Computed values

[DFT (r2SCAN)] LiBeGaAs2 in P-4m2, (112)-oriented surface: specific surface energy = 0.56 J/m^2
[r2SCAN+rVV10] HgSbP in P3m1, (0001)-oriented surface, different surface termination: specific surface energy = 0.42 J/m^2
[DFT (r2SCAN)] Ru2TlAs2 in I4/mmm, (001)-oriented surface: specific surface energy = 0.16 J/m^2
[DFT (r2SCAN)] ZrGe7O16 in I-4, (100)-oriented surface: specific surface energy = 1.13 J/m^2
[DFT (r2SCAN)] NiCu4Ge in P-3m1, (01-13)-oriented surface, NSP calculation: specific surface energy = 1.44 J/m^2
[rev-vdW-DF2] tin ditelluride in P-3m1, (0001)-oriented surface: specific surface energy = 0.28 J/m^2
[r2SCAN+rVV10] cesium nitrate in Pnma, (221)-oriented surface: specific surface energy = 0.25 J/m^2
[DFT (r2SCAN)] Mn8CoNiPt6 in Cmmm, (100)-oriented surface: specific surface energy = 2.09 J/m^2